{"formula": "Pd7Au6Sn3", "sg": "P4/mmm, tetragonal", "case": "neutral interstitial C atom (C_i), 32 atoms/cell", "xc": "r²SCAN", "near-Fermi-level density of states (DOS, window half-width ≈ 0.4 eV) [states/eV per atom]": 0.342}